Computed values

r2SCAN run on orthorhombic intermetallic TaNbIrPt (space group Pmmm) finished: Nb NQCC (absolute value) = 8.40 MHz, highest Nb NQR frequency = 1.40 MHz
r2SCAN run on orthorhombic LiSbO₃ (space group Pnna) finished: Sb NQCC (absolute value) = 73.0 MHz, highest Sb NQR frequency = 21.5 MHz
r2SCAN+rVV10 run on P-phase Cu₂MoS₄ finished: Mo NQCC (absolute value) = 1.59 MHz, highest Mo NQR frequency = 0.477 MHz, S-site V_zz = 3.43 ×10²¹ V/m², η_Q(S) = 0.92, S NQCC (absolute value) = 5.75 MHz, highest S NQR frequency = 3.26 MHz
r2SCAN+rVV10 run on BaPtSb (space group I41md) finished: Sb NQCC (absolute value) = 140 MHz, highest Sb NQR frequency = 41.2 MHz